First-principles data

[Boltzmann equation in the hybrid HSE06] K2YHf2O2N3 (space group R-3m), temperature: 300: direction-averaged lattice thermal conductivity κ_lat at 300 K from the HSE06 phonon BTE = 9.96 W m⁻¹ K⁻¹, smallest eigenvalue of the HSE06 κ_l tensor at 300 K = 2.48 W m⁻¹ K⁻¹, HSE06 anisotropy ratio (max/min) of the lattice thermal conductivity at 300 K = 5.5, HSE06 average phonon linewidth-to-frequency ratio at 300 K = 1.4 %, fractional contribution of the wave-like channel to κ_ph at T = 300 K (BTE, HSE06 force constants) = 2.44 %
[r²SCAN+U] MnGe2O6 (space group P4_2/mnm), temperature: 300: relative weight of four-phonon processes in the scattering of heat-conducting phonons at 300 K (r2SCAN+U Boltzmann transport) = 2.7 %, MFP above which phonons contribute half of κ_L at 300 K from the Boltzmann transport equation with r²SCAN+U = 91.1 nm, increase in κ_L for isotopically pure versus natural material at 300 K in r2SCAN+U = 4.4 %
[r²SCAN] Mg6SeS5 (1 0 -1) (space group C2/m): specific surface energy = 0.47 J m-2
[r²SCAN] stannite ZnCu2SiS4 (0 0 1) (space group I-42m): valence band maximum below the vacuum level = 4.91 eV
[r²SCAN] Mg14Sc2N3 (space group P-3m1): magnetic moment per atom = 0.00 μB per atom
[r²SCAN] Au6Pt2Pd19O30 (1 0 0) (space group Cmmm): specific surface energy = 0.05 J m-2
[r²SCAN] ordered Hf0.5Zr0.5Os (1 0 0) (space group Fm-3m): workfunction = 3.40 eV
[r²SCAN+rVV10] SeO2 (space group P21): frequency of the highest optical mode at q = 0 neglecting LO–TO splitting = 949 cm-1, phonon frequency ω of the strongest Raman-active mode with 700 < ω < 1400 cm⁻¹ = 949 cm-1, Raman scattering efficiency of the strongest peak in the 700–1400 cm⁻¹ range = 705.3 10⁻⁹ per cm and steradian, peak area of the strongest Raman mode in the 700–1400 cm⁻¹ region normalized to the area of the entire spectrum = 30 %, Raman efficiency summed over all non-longitudinal modes between 700 and 1400 cm⁻¹ = 813.7 10⁻⁹ per cm and steradian